[DFT-PBEsol] Hf2IrCo2 (P4/mbm): density of states within about 0.2 eV of the Fermi energy = 0.841 states/eV per atom
[SevenNet-0+D3(BJ) (machine-learned potential)] AgZn₂GaO₄ (I4̄2m), Ga(Ag)×, vs. pure elements, 32 atoms/cell: formation enthalpy = -0.88 eV